Computed values

* Ta2W3 in Fmmm, (010) surface plane, 4.6-Å-thick slab: GGA-PBEsol work function 4.75 eV
* Rh, (110) slab, ~13 Å thick: GGA-PBE density of states within about 0.2 eV of the Fermi level 1.487 states/eV per atom